First-principles data

When an isolated 1.11 nm thick (111) slab of iridium (Fm3̄m, no. 225) (5 atomic planes, ordered array of 7.8 H adatoms per nm² on the upper surface) is calculated with r2SCAN, the H height above the topmost atom of the film is 1.59 Å and the smallest H adatom–Ir nearest-neighbour separation is 1.59 Å.